Computed values

Task: estimate the r2SCAN result for tetragonal ZnGeO2 in P4/nmm, no. 129.
Answer: density of states within about 0.2 eV of the Fermi level 0.129 states/eV per atom

Task: estimate the PBEsol result for rhombohedral RuIrSi4 (ruthenium iridium silicide) in R-3m, no. 166 (in the RuCoSi4 lattice).
Answer: density of states within about 0.2 eV of the Fermi level 0.393 states/eV per atom